crystal	system	method	remark	binding energy E<sub>b</sub> of the zirconium 3d5/2 level with respect to the vacuum level of the surface without adsorbates (calibrated to one measured line) [eV]
(-111)-oriented monoclinic ZrO<sub>2</sub> after surface hydroxylation (4.5 × 10¹⁴ OH/cm² in bridging sites)	surface Zr atom (bonded to 6 O, and to N of the adsorbate; 1.1 Å below the adsorbate-free surface's top heavy atom) beside the adsorbed product of the step O-H* + Ta(NtBu)(NEt2)3 → O-Ta(NtBu)(NEt2)2* + HNEt2, adsorbed at an areal density of 0.75/nm²	PBEsol ΔSCF on r2SCAN+rVV10 geometries	its lab check passed, but had no case like this; its calibration, in a metal, may not carry over; the product may have lower forms; less sure for a transition metal in a compound	185.78